When Se substituting for Sb (site 4 of 4) in InGa5Sb6 [R3] (1 in 24) is calculated with LDA (remark: doubtful: it includes the strain energy of another functional's geometry), the energy of substitution is 0.09 eV.
When In substituting for Ga (InGa) (12-fold site) in Y4PtGa12 [Im-3m] (1 in every 24 substituted) is calculated with r²SCAN, the energy of substitution is 0.47 eV.
We ran PBEsol+SOC on Sb substituting for Bi in SrCuBi [P-6m2] (1 in 8) and found that its energy of substitution is -0.59 eV.
We ran HSE on a Mn dopant on an Y site in thortveitite-type Y2Si2O7 (1/6 substitution) and found that its energy of substitution is 5.91 eV.
When Cu substituting for Ir (next to 12 Ir) in Ir3Rh [P4/mmm] (1 in 24) is calculated with r²SCAN, the energy of substitution is 0.44 eV.
We ran r²SCAN on Ag substituting for Au (AgAu) (site 2 of 2) in Au3Cu [Pmmn] (1 in every 24 substituted) and found that its energy of substitution is -0.02 eV.
When Bi substituting for Te (BiTe) (site 2 of 3) in Cd4SeTe3 [Pc] (1 in every 12 substituted) is calculated with r²SCAN, the energy of substitution is 2.01 eV.
When Sn substituting for As (site 2 of 6) in In6GaPAs6 [Cm] (1 in 18) is calculated with GGA-PBEsol, the energy of substitution is 1.33 eV.